[r2SCAN+SOC] SrNi3Ge2 (P63/mmc) (remark: not checked against measurements): total Fermi surface area, summed over both spins = 23.0 Å⁻², mean Fermi velocity vF = 6.32 ×10⁵ m/s, Fermi-level DOS per atom = 0.434 states/(eV atom)
[DD-RSH-CAM] ZnInGaO4 (R3m), substitutional W on the In site (remark: spin-orbit coupling matters here, and is left out; less sure for a partly filled d or f shell; the host's gap may be too wide): triple donor level (+3/+2) above Ev = 2.85 eV, triple donor level (+3/+2) below Ec = 1.62 eV, double donor level (+2/+1) above Ev = 3.59 eV, double donor level (+2/+1) below Ec = 0.87 eV
[r²SCAN] monoclinic HfO2 (P21/c), substitutional Rh on the Hf site, total magnetic moment 0 μB for q = -1 and 1 μB for q = -2 (remark: the carrier changes its orbital on the way; from an extrapolated curve; such barriers missed their lab check, and real ones can be far lower): classical thermal barrier for electron capture from the 1D configuration-coordinate model, starting charge state -1 = 0.00 eV
[r2SCAN+SOC + Boltzmann transport with a constant relaxation time] ZrHg3 (Pm-3m), geometry optimized at the r²SCAN level (remark: the same calculation in r2SCAN missed its lab check on Hall coefficients for a constant mean free path; the lattice has imaginary phonons at 295 K in one or more functionals; the mean Hall coefficient's sign depends on the scattering that is assumed): ordinary low-field Hall coefficient RH at 295 K (negative for electrons) = -5.69 ×10⁻¹⁰ m³/C